First-principles data

ε-ZrH2 (space group I4/mmm), at 4 GPa | DFT-r2SCAN | electrical resistivity at 300 K: 12.9 μΩ cm